DFT results

LaCuSnS3 [P21/m] (+2% biaxial strain in the (001) plane, other dimensions held) was studied in GGA-PBEsol, where its ΔE vs. the undeformed cell equals 4.780 meV atom⁻¹ and its mean in-plane normal stress in the tension-positive convention equals 1.612 GPa.

GaAl2N3 [#139] (-1.6% isotropic strain within the (001) plane) was studied in GGA-PBEsol, where its ΔE vs. the undeformed cell equals 6.720 meV atom⁻¹ and its mean in-plane normal stress in the tension-positive convention equals -7.900 GPa.